Task: estimate the DFT-LDA result for CsRbNa2Zn2S4 in C2 (remark: doubtful: it includes the strain energy of another functional's geometry).
Answer: mixing energy relative to CsNaZnS2 and RbNaZnS2 in the C2/c structure 0.933 meV atom⁻¹